Task: estimate the r²SCAN+U result for Al2VO(BO3)2 (space group R32).
Answer: 11 component of the elastic stiffness tensor in Voigt notation 230 GPa, 12 component of the elastic stiffness tensor in Voigt notation 75.6 GPa, 13 component of the elastic stiffness tensor in Voigt notation 64.6 GPa, 33 component of the elastic stiffness tensor in Voigt notation 203 GPa, 44 component of the elastic stiffness tensor in Voigt notation 23.2 GPa and 14 component of the elastic stiffness tensor in Voigt notation 9.9 GPa

Q: What does r2SCAN give for Bi(TeO3)F (space group P21/m)?
A: The bismuth electric field gradient (Vzz) is -32.1 ×10²¹ V/m², the EFG asymmetry parameter η at the Bi site is 0.73, the magnitude of e²qQ/h at the Bi site is 328 MHz, the highest zero-field quadrupole resonance frequency of the Bi nuclei is 52.2 MHz, the tellurium electric field gradient (Vzz) is -45.6 ×10²¹ V/m² and the EFG asymmetry parameter η at the Te site is 0.06.

Task: estimate the r2SCAN result for LaNiHf2N4 (space group Cmcm).
Answer: N(EF) 0.23 per eV per atom

Task: estimate the r2SCAN result for Gd2Mg3Ni2 (space group Cmmm).
Answer: 11 component of the elastic stiffness tensor in Voigt notation 69.7 GPa, 12 component of the elastic stiffness tensor in Voigt notation 39.9 GPa, 13 component of the elastic stiffness tensor in Voigt notation 59.4 GPa, 22 component of the elastic stiffness tensor in Voigt notation 77.4 GPa, 23 component of the elastic stiffness tensor in Voigt notation 35.1 GPa and 33 component of the elastic stiffness tensor in Voigt notation 67.2 GPa

Q: What does r²SCAN+U give for ZnNiO(AsO4) (space group Pnma)?
A: The conduction-band density-of-states effective mass is 0.78 m_e, the effective conduction band density of states (300 K) is 1.7e+19 cm⁻³, the CB1–CB2 separation within the CBM spin channel is 0.00 eV, the energy separation to the opposite-spin conduction band minimum is 1.98 eV, the mh* is 1.5 m_e and the density-of-states mass md* for holes is 0.89 m_e.

Q: What does r2SCAN give for Zr12PdZn3 (space group P4/mmm)?
A: The ρ × λ (worst axis) is 26.2 ×10⁻¹⁶ Ω m².

Q: What does r2SCAN give for Sc5Pt3 (space group P63/mcm)?
A: The Sc 3d electron count per atom (filled states) is 1.8, the normalized first moment of the occupied Sc 3d projected density of states about EF is -2.14 eV, the Pt 5d electron count per atom (filled states) is 9.0 and the normalized first moment of the occupied Pt 5d projected density of states about EF is -3.90 eV.

Q: What does r²SCAN+rVV10 give for Na3SiTe3 (space group P21/c)?
A: The energy separation between the two highest valence bands is 0.00 eV.

Task: estimate the r2SCAN result for Ca3PN (space group Pm-3m).
Answer: calcium electric field gradient (Vzz) -11.2 ×10²¹ V/m², EFG asymmetry parameter η at the Ca site 0.00, magnitude of e²qQ/h at the Ca site 11.0 MHz, highest zero-field quadrupole resonance frequency of the Ca nuclei 2.37 MHz, phosphorus electric field gradient (Vzz) 0.00 ×10²¹ V/m² and nitrogen electric field gradient (Vzz) 0.00 ×10²¹ V/m²

Q: What does r2SCAN give for BaSrAgZn (space group F-43m)?
A: The N(EF) is 0.90 per eV per atom.

Q: What does r²SCAN+rVV10 give for C17H7BrMnNO4 (space group P-1)?
A: The distance to the convex hull is 338 meV per atom, the cohesive energy per atom is 5.62 eV/atom and the calculated density is 1.96 g/cc.

Q: What does r2SCAN give for Hf3V2Ga3 (space group P63/mcm)?
A: The Hf 5d electron count per atom (filled states) is 3.0, the normalized first moment of the occupied Hf 5d projected density of states about EF is -1.77 eV, the V 3d electron count per atom (filled states) is 3.8, the normalized first moment of the occupied V 3d projected density of states about EF is -1.25 eV, the Ga 4s electron count per atom (filled states) is 1.1 and the normalized first moment of the occupied Ga 4s projected density of states about EF is -6.65 eV.

Q: What does r2SCAN give for LaFe4B (space group P6/mmm)?
A: The average interband contribution to Im(ε) in the 800–2500 nm range is 37.

Task: estimate the r2SCAN result for MoNi4Pd3 (space group I4/mmm).
Answer: interband contribution to ε2 at 3 eV 14 and interband contribution to ε2 at 5 eV 5.8

Q: What does r2SCAN give for La6Cu2Au (space group Immm)?
A: The lanthanum 5d density of states at the Fermi energy per eV per lanthanum atom is 1.13, the lanthanum 4f density of states at the Fermi energy per eV per lanthanum atom is 0.12, the copper 3d density of states at the Fermi energy per eV per copper atom is 0.087 and the gold 5d density of states at the Fermi energy per eV per gold atom is 0.097.

Task: estimate the r²SCAN + SOC result for PbAu2S4 (space group I41/a).
Answer: spin-splitting energy ΔE (VB) 0.00 meV, spin-splitting parameter α of the valence band 0.00 eV Å, CB spin splitting 0.00 meV and spin-splitting coefficient αCB 0.00 eV Å

Task: estimate the r2SCAN result for Sc5HfCu6 (space group Cmmm).
Answer: real part of the relative permittivity at 633 nm -2.3 and Im(ε) at 633 nm 8.1

Task: estimate the r2SCAN result for Ca5Al2 (space group R-3m).
Answer: reflectance at 450 nm 45 %, reflectance at 550 nm 55 %, reflectance at 633 nm 56 % and reflectance at 650 nm 58 %

Q: What does r2SCAN give for KHgPd2F8 (space group P-1)?
A: The mercury 5d density of states at the Fermi energy per eV per mercury atom is 0.005, the palladium 4d density of states at the Fermi energy per eV per palladium atom is 0.82 and the fluorine 2p density of states at the Fermi energy per eV per fluorine atom is 0.054.

Q: What does r²SCAN+U give for TlNpPuO6 (space group C2/m)?
A: The average Bader volume of Tl is 36.6 Å^3, the average Bader volume of Np is 14.4 Å^3, the average Bader volume of Pu is 15.0 Å^3 and the average Bader volume of O is 16.5 Å^3.

Q: What does r2SCAN give for Ce3Ru4Ge13 (space group P42mc)?
A: The magnetic moment is 0.02 μB per atom.

Q: What does r2SCAN give for Ca2PtCuAl4 (space group Amm2)?
A: The real part of the relative permittivity at 633 nm is -1.5 and the Im(ε) at 633 nm is 15.

Task: estimate the r2SCAN result for antiperovskite Ce3AlN (space group Pm-3m).
Answer: bare Drude plasma energy 2.54 eV, energy of the lowest-lying plasmon 12.24 eV, quasi-static Q_LSPR (−ε1/ε2) at 633 nm 0.32, solar absorptance αs (opaque) 43 %, T_vis of a 10 nm film 32 % and average interband contribution to Im(ε) in the 800–2500 nm range 39

Task: estimate the r²SCAN shifted to the HSE06 gap result for RbTiF5 (space group Imma).
Answer: photon energy hν at the 1 per micron onset of direct absorption 7.01 eV, calculated absorption onset relative to the band gap 0.75 eV, photon energy hν at the 10 per micron onset of direct absorption 7.06 eV, direct absorption coefficient at 589 nm 0.00 per μm and ideal solar cell efficiency η (thickness L = 0.5 μm, direct absorption) 0.0 %

Q: What does r2SCAN give for Pt5Cu6Zn (space group Immm)?
A: The interband contribution to ε2 at 0.5 eV is 86, the interband contribution to ε2 at 0.75 eV is 39, the interband contribution to ε2 at 1 eV is 34, the interband contribution to ε2 at 1.25 eV is 29, the interband contribution to ε2 at 1.5 eV is 26 and the interband contribution to ε2 at 2 eV is 21.

Task: estimate the r2SCAN result for HfZrO4 (space group P21/c).
Answer: Hf 5d electron count per atom (filled states) 1.6, occupied Hf 5d band center relative to the valence band maximum -3.28 eV, Zr 4d electron count per atom (filled states) 1.7, occupied Zr 4d band center relative to the valence band maximum -3.30 eV, O 2p electron count per atom (filled states) 4.9 and occupied O 2p band center relative to the valence band maximum -2.28 eV

Q: What does r²SCAN+rVV10 give for C6H8MnN10O2 (space group Aea2)?
A: The mean Bader charge on manganese atoms is 1.57 e, the mean Bader charge on carbon atoms is 1.01 e, the mean Bader charge on oxygen atoms is -1.27 e, the mean Bader charge on nitrogen atoms is -0.65 e and the mean Bader charge on hydrogen atoms is 0.18 e.

Q: What does r²SCAN+rVV10 give for In(SeO3)Cl (space group Pbca)?
A: The mean Bader charge on indium atoms is 1.98 e, the mean Bader charge on selenium atoms is 2.14 e, the mean Bader charge on chlorine atoms is -0.61 e and the mean Bader charge on oxygen atoms is -1.17 e.

Q: What does r2SCAN give for LaMgRh (space group Pnma)?
A: The N(EF) is 0.50 per eV per atom.

Q: What does r2SCAN give for Ca3Cu3Ga (space group C2/m)?
A: The real part of the relative permittivity at 633 nm is -9.1 and the Im(ε) at 633 nm is 12.

Task: estimate the r2SCAN result for BaPtIn (space group C2/m).
Answer: enthalpy of formation -0.81 eV/atom

Q: What does r2SCAN give for Sr2AuZnN (space group P21/m)?
A: The 46 component of the elastic stiffness tensor in Voigt notation is 2.3 GPa.